Within r²SCAN+rVV10 shifted to the HSE06 gap, SrMgSe2 [#166] is found to have a direct optical absorption onset E_onset at 1 μm⁻¹ of 3.43 eV, a calculated absorption onset relative to the band gap of 0.25 eV, a direct optical absorption onset E_onset at 10 μm⁻¹ of 3.99 eV, an α_direct at λ = 589 nm of 0.00 per μm and an ideal solar cell efficiency η (thickness L = 0.5 μm, direct absorption) of 1.7 %.